Simulation summary

compound  space group  case  method  calculated Eg [eV]
TlSbTeO6  P312, No. 149  (0001) in-plane biaxial strain of +1%  HSEsol  2.67
Mg2Hg4Se3S3  P1, No. 1  -  r2SCAN  0.65